DFT results

4H-SiC with SiO2 films on its polar faces, C atom (bonded to 1 H at 1.09 Å and 3 Si at 1.99 to 2.01 Å; 3.7 Å from the defect's centre; 0.5 Å into the amorphous SiO2 from the interface at the Si face (0001) of 4H-SiC) at an O vacancy (charge 0; 2.7 Å into the amorphous SiO2 from the interface at the Si face (0001) of 4H-SiC) in a stack | PBEsol ΔSCF on HSE06 geometries (remark: atoms' shifts narrowly missed their lab check; one small model of the interface) | defect-induced shift in the C 1s binding energy of the same atom: 0.02 eV | C 1s binding-energy shift excluding final-state screening, vs. the same atom with no defect: 0.03 eV | final-state term of ΔE_B(C 1s) relative to the same atom in the defect-free model: -0.01 eV